Computed values

sellaite (magnesium difluoride), point defect V_F⁰, 24 atoms/cell by DFT (PBEsol) (remark: doubtful) → net spin magnetic moment per cell 1 μ_B, maximum spin magnetic moment on a single atom 0.039 μ_B
LaYP2O8 (I-4m2), neutral P vacancy (site 1 of 2), 36-atom cell by r2SCAN meta-GGA → net spin magnetic moment per cell 1 μ_B, maximum spin magnetic moment on a single atom 0.382 μ_B